Computed values

Formula & Symmetry & Method & Mixing enthalpy with respect to F4̄3m GaP and F4̄3m GaN [meV per atom] \\
\hline
Ga₄PN₃ & P4̄3m & PET-MAD-S 1.6 (machine-learned potential) & 210.2 \\